DFT-r2SCAN run on NbVAl2 (I4/mmm) finished: mean Nb Bader volume = 19.1 Å3, mean V Bader volume = 13.0 Å3, mean Al Bader volume = 15.0 Å3
DFT-r2SCAN run on Nb-Ru-Pd compound Nb2RuPd (P4/mmm, No. 123) finished: mean Nb Bader volume = 14.0 Å3, mean Ru Bader volume = 17.3 Å3, mean Pd Bader volume = 18.7 Å3